First-principles data

strontium polonide [P1, No. 1], NM calculation; r2SCAN; E_f: -1.67 eV per atom
Ta2Ti3C4 [C2/m, No. 12]; PBEsol; E_f: -0.87 eV per atom
Th2BiN2 [I4/mmm, No. 139]; r2SCAN; E_f: -1.72 eV per atom
Ta2HfN [P4/nmm, No. 129]; PBEsol; E_f: -0.90 eV per atom